DFT results

DFT-r2SCAN gives the complex of two manganese atoms replacing two copper atoms in CuAl2 (copper dialuminide) (I4/mcm) (θ-type cell of 96 sites, r = 4.31 Å (site-to-site 4.24 Å), 2 common host neighbours, ↑↓ moments) a V_rel(pair) − ΣV_rel(isolated defects) of 0.4 Å3, a max. displacement of a matrix atom of 0.04 Å, a Bader charge on Mn of -1.78 e, a shortest manganese-copper distance of 2.42 Å and a Mn off-site displacement of 0.03 Å.